DFT results

8H-silicon carbide, under uniaxial strain of -1.5% in the [11-20] direction; DFT (r2SCAN); hole effective mass (harmonic mean over directions) 0.633 m_0; vs experiment: unstrained SiC (4H, P63mc): hole mass 1 m_e (300 K)
fcc titanium; DFT-PBEsol; bulk elastic modulus 115 GPa; vs experiment: Ti (hcp, P63/mmc): bulk modulus 110 GPa
CdAu2Y in Fm-3m, No. 225; MS2; DOS within ~0.2 eV of EF 0.506 states/eV per atom; average Fermi velocity 7.607 10⁵ m/s
PdIr5Ge2Si in Amm2, No. 38, at p = 3 GPa; DFT-PBEsol; calculated electronic band gap 0.00 eV
CuAu-ordered GaP0.5As0.5 in P-4m2, No. 115; HSE06@PBE; calculated electronic band gap 1.85 eV; vs experiment: GaP0.5As0.5 (alloy, F-43m): band gap 2.05 eV
ordered Zn1.5Mg1.5N2 in P2/m, No. 10; DFT (r2SCAN); E_f -0.44 eV per atom
AlBP2 in R3m, No. 160; PW91; average volume per atom 16.2 Å3/atom
ReMoS4 in P-6m2, No. 187; PBE+D3(BJ); E_f -0.68 eV per atom
Bi2CoMnV2 in R3m, No. 160; PBE+U; conduction-band effective mass 1.29 m_0
sulvanite-type copper tantalum sulfide; DFT-PBEsol; GH 27.48 GPa; Young's modulus (Voigt–Reuss–Hill average) 68.64 GPa; second-order elastic constant C11 105.1 GPa; second-order elastic constant C12 15.77 GPa; second-order elastic constant C44 19.65 GPa
ordered Pd2Ge0.5Si0.5 in Pmn2_1, No. 31, at the lattice parameters of Ni4GeSi; AM05; DOS within ~0.4 eV of EF 0.249 states/eV per atom
L12 Ni3Pt; LAK; total magnetic moment per atom 0.77 μ_B/atom; vs experiment: saturation moment per atom 0.415 μB (Cu3Au type, 0 K, ordered state)
Ruddlesden-Popper Sr2SnO4 in I4/mmm, +1.6% biaxial strain in the (110) plane, other dimensions held; rigid-ion Morse (force field); E(ε) − E(0) 5.969 meV atom⁻¹; average of the two in-plane principal stresses (tension taken as positive) 3.809 GPa
L12 Cu3Pt; DFT (LDA); average volume per atom 11.9 Å3/atom
lanthanum lutetium oxide in P3m1, No. 156, (0001) biaxial strain, ε = +1.2%; PBE+D3(BJ); E(ε) − E(0) 3.262 meV atom⁻¹; average of the two in-plane principal stresses (tension taken as positive) 3.055 GPa
WTa5N6 in R3, No. 146, at p = 6 GPa; DFT-PBE; calculated electronic band gap 0.00 eV